Calculated properties

HSE06 ΔSCF on r2SCAN+rVV10 geometries gives an N atom (bonded to N, and to Zn of the surface) of intact adsorbed N2O on clean a-InGaZnO4 slab (coverage 0.86 per nm²) (remark: not checked against measurements; one small patch, and a learned potential made the glass; less sure, as electrons probably drifted into a level that the hole pulls down) a core-level N 1s binding-energy shift (relative to N bonded to N in gaseous N2O) of -0.20 eV.
r2SCAN ΔSCF on r2SCAN+rVV10 geometries gives an N atom (in a molecule with no bond to the surface; bonded to 2 C and Si; accepting an H bond from O) of intact adsorbed SiH2(NEt2)2 on a-SiO2 functionalized with OH at 4.1 groups/nm² (coverage 0.69 per nm²) (remark: not checked against measurements; one small patch, and a learned potential made the glass; the surface is metastable, as it has a lower form) a core-level N 1s binding-energy shift (relative to N bonded to 2 C and Si in gaseous SiH2(NEt2)2) of 0.34 eV, an initial-state part of the N 1s shift (relative to N bonded to 2 C and Si in gaseous SiH2(NEt2)2) of 1.10 eV and a final-state (screening) part of the N 1s shift (relative to N bonded to 2 C and Si in gaseous SiH2(NEt2)2) of -0.76 eV.
r2SCAN ΔSCF predicts that an N atom (bonded to 5 Ti at 1.98 to 2.29 Å; 1.9 Å from the defect's centre; 0.7 Å into the electrode from the electrode's outer plane that the polarization points towards) at interstitial H (2.6 Å into the electrode from the electrode's outer plane that the polarization points towards) in a stack of TiN(111)/Hf0.5Zr0.5O2 (orthorhombic)/TiN(111) + 5.6 O/nm² (remark: atoms' shifts narrowly missed their lab check; one small model of the interface; the oxide has a head-to-head domain wall) has a core-level N 1s binding-energy shift (relative to the same atom without the defect) of -0.46 eV.
PBEsol ΔSCF on r2SCAN+rVV10 geometries predicts that an N atom (bonded to 2 H, and to 2 Ir of the surface) of intact adsorbed NH2 on clean Ir(111) surface (coverage 0.98 per nm²) (remark: not checked against measurements) has a core-level N 1s binding-energy shift (relative to N bonded to 3 H in gaseous NH3, after adding the adsorbate-free surface's work function) of -1.31 eV.
RPBE ΔSCF on r2SCAN+rVV10 geometries predicts that an N atom (bonded to 2 C and Hf; one of 2 alike) of intact adsorbed Hf(NMe2)4 on bare Al(111) (coverage 0.91 per nm²) (remark: not checked against measurements; the hole is probably overscreened in this small cell; a charge-transfer final state, so the main line may lie higher) has a core-level N 1s binding-energy shift (relative to N bonded to 2 C and Hf in gaseous Hf(NMe2)4, after adding the adsorbate-free surface's work function) of -0.33 eV.
PBEsol ΔSCF on r2SCAN geometries gives the H–Ti complex (H_i–Ti_Si) in β-Si3N4 (charge -1, atom: N with 2 Si at 1.65 to 1.69 Å and 1 Ti at 1.91 Å, 1.9 Å from the defect) (remark: such values missed their lab check) a core-level N 1s binding-energy shift (relative to the same site in the perfect crystal) of -1.72 eV and a core-level N 1s binding-energy shift (relative to the mean over N's sites in the perfect crystal) of -1.63 eV.
PBEsol ΔSCF on r2SCAN geometries gives a W dopant on an Al site in wurtzite AlN (charge +3, atom: N with 1 W at 1.88 Å and 3 Al at 2.02 Å, 1.9 Å from the defect) (remark: such values missed their lab check) a core-level N 1s binding-energy shift (relative to the perfect crystal) of 2.85 eV.
RPBE ΔSCF on r2SCAN+rVV10 geometries predicts that an N atom (bonded to 2 C and Sn; one of 2 alike) of intact adsorbed Sn(NMe2)4 on clean Ru(0001) surface (coverage 0.99 per nm²) (remark: not checked against measurements; partly dissociated, with a bond stretched by over 18%; at best metastable, as a reacted form is lower) has a core-level N 1s binding-energy shift (relative to N bonded to 2 C and Sn in gaseous Sn(NMe2)4, after adding the adsorbate-free surface's work function) of -1.17 eV.